## glassy SrTiO3, reaction Ti-O + H2 → Ti-H + H-O of one molecule with one Ti-O bond, at one 1.98 Å bond picked for a low transition state, with the attacked Ti bonded to 5 O, and the leaving O to 3 Ti and 1 Sr at angles of 96°, 107° and 156° to the bond, in the product
r2SCAN+rVV10 results
remark: a learned potential made the glass; other bonds change too; reducing the cations instead may be far more favourable; the attacked bond doesn't fully break
Bader effective charge of the Ti being attacked: 2.21 e
atoms-in-molecules (AIM) net charge of the leaving oxygen: -1.32 e
Bader charge q of the attacking H from the incoming molecule: -0.67 e
net atomic charge of the transferred H from Bader analysis: 0.62 e